Computed values

We ran RPBE + harmonic transition-state theory on rescaled rev-vdW-DF2 geometries and vibrations on outward hydrogen transport at the (100)-oriented molybdenum surface (weakest-bound H, 10.1/nm² coverage (8 per cell), rest still adsorbed on the surface, transfer from the most stable site 0–2.15 Å deep up to the most stable surface site, no tunneling correction) (remark: not checked against measurements; the saddle leads to a state with another adatom moved; almost no barrier, so only a formal rate) and found that its log10 k (k in s⁻¹) at 200 °C is 13.0, its log10 k (k in s⁻¹) at 300 °C is 13.1 and its log10 k (k in s⁻¹) at 400 °C is 13.1.

When the CNH2–MoSi2(110) adsorption system (tetragonal substrate, molybdenum/silicon surface termination) is calculated with optB88-vdW//rev-vdW-DF2 (remark: the same calculation in rev-vdW-DF2 missed its lab check), the E_form (ref. CH4(g), NH3(g), H2(g)) is 0.80 eV.